Computed values

ZnTe:Sb (F-43m, N_Sb = 2.8×10²⁰ cm⁻³, 1.56% of Te sites), without spin-orbit coupling, r2SCAN+rVV10 cell size and shape kept as before doping, periodically spaced neutral dopants by r2SCAN meta-GGA (remark: not checked against measurements; the mass is rough, as the band is strongly mixed) => zone-folding-corrected Fermi velocity ratio vF(doped)/vF(undoped band) 0.87
MgZnO2 (Pmc21) with Nb on 6.25% of the Mg sites (1.3×10²¹ cm⁻³), ordered alloy, periodic array of neutral dopants, at the undoped r2SCAN lattice, no spin-orbit coupling by r2SCAN meta-GGA (remark: not checked against measurements) => zone-folding-corrected Fermi velocity ratio vF(doped)/vF(undoped band) 0.98, Fermi-surface spectral weight of the unfolded band 96 %, niobium admixture in the band at the Fermi energy 2.4 %, site-projected band weight at the Fermi surface (replaced atom, before doping) 0.6 %
InSb (F-43m) with C on 6.25% of the Sb sites (9.0×10²⁰ cm⁻³), periodic array of neutral dopants, at the undoped r2SCAN+rVV10 lattice, no spin-orbit coupling by HSE06 on r²SCAN geometries (remark: not checked against measurements) => zone-folding-corrected Fermi velocity ratio vF(doped)/vF(undoped band) 0.95, Fermi-surface spectral weight of the unfolded band 86 %, carbon admixture in the band at the Fermi energy 1.2 %, site-projected band weight at the Fermi surface (replaced atom, before doping) 4.9 %